Simulation summary

a shorted capacitor of polar (Pca21) HfO2 (001) between Ti-ended TiN(111) electrodes, 8 cation planes thick, rock-salt TiN strained to fit the film, abrupt single-domain model, polarization counted from cubic fluorite, with 1/2 F added for each outermost cation at its top interface, polarized toward the top interface / HSE06 band edges on the r2SCAN+rVV10 line-up (remark: this method missed its lab check) / φBn at the interface where P points from the electrode into the film: 1.50 eV / conduction-band offset from the electrode Fermi level (P toward the interface): 1.20 eV / hole barrier height for polarization directed away from the interface: 4.63 eV / p-type Schottky barrier with polarisation pointing towards the interface: 4.93 eV
shorted capacitor of wurtzite Al0.67Sc0.33N (0001) on Mo(110) and under Ti-ended TiN(111), 8 cation planes thick, ordered alloy with zigzag chains of the rarer cation, bcc Mo and rock-salt TiN strained to fit the film, abrupt single-domain model, polarized away from the top interface / HSE06 band edges on the r2SCAN+rVV10 line-up (remark: this method missed its lab check; the top electrode is strained by up to 5.6%) / φBn at the interface where P points from the electrode into the film: 1.02 eV / conduction-band offset from the electrode Fermi level (P toward the interface): 1.79 eV / hole barrier height for polarization directed away from the interface: 3.26 eV / p-type Schottky barrier with polarisation pointing towards the interface: 2.49 eV
ferroelectric Pca2_1 Hf0.5Zr0.5O2(111) film sandwiched between Ru(0001) electrodes under short-circuit conditions, 6 cation planes thick, ordered alloy, hcp Ru strained to fit the film, abrupt single-domain model, polarization counted from cubic fluorite, with Ge in place of all the outermost cations at its top interface, polarized toward the top interface / LDA on r2SCAN+rVV10 geometries (remark: the same calculation in HSE06 missed its lab check; the film became distorted at an interface) / φBn at the interface where P points from the electrode into the film: 1.51 eV / conduction-band offset from the electrode Fermi level (P toward the interface): 1.96 eV / hole barrier height for polarization directed away from the interface: 2.44 eV / p-type Schottky barrier with polarisation pointing towards the interface: 1.99 eV
a shorted capacitor of polar (Pca21) ZrO2 (001) between Zr(0001) electrodes, 8 cation planes thick, hcp Zr strained to fit the film, abrupt single-domain model, polarization counted from cubic fluorite / RPBE on r2SCAN+rVV10 geometries (remark: the same calculation in HSE06 missed its lab check; the electrode is strained by up to 6.2%; an electrode reconstructed) / φBn at the interface where P points from the electrode into the film: 0.60 eV / conduction-band offset from the electrode Fermi level (P toward the interface): 0.45 eV